First-principles data

formula, symmetry, case, method, remark, result
WPBr, "R3m, #160", -, PET-OMAD-S+D3(BJ) (machine-learned potential), without LO-TO splitting, highest-frequency Γ mode without LO–TO splitting 398 cm^-1
Fe2ScIn3S8, "R-3m, #166", -, PBEsol, doubtful: it includes the strain energy of another functional's geometry, "E_mix (ref. FeIn2S4 and FeSc2S4, both Fd-3m) 13.60 meV atom⁻¹"
NaInH2O2, "C2, #5", -, LDA, doubtful, theoretical energy gap 0.00 eV
ordered Ge0.25Si0.75O2, "Cmmm, #65", "B substitutional on Si (site 2 of 2), 1/6 substitution", PBE, -, theoretical energy of the lowest unoccupied state relative to the highest occupied state 0.000 eV
PbS (lead sulfide), -, isolated sheet, HSE06@PBE, -, IP 4.76 eV
BiSbSe2Te, "R3m, #160", "isolated sheet, 2-layer slab", HSE06, doubtful, electron affinity 4.61 eV
MgCd2Te3 (11-20), "P3m1, #156", d_slab = 9.3 Å, r2SCAN+D4, -, electron affinity 3.65 eV
BaRh2AsP (100), "I4mm, #107", d_slab = 5.9 Å, PW91, -, vacuum work function 3.54 eV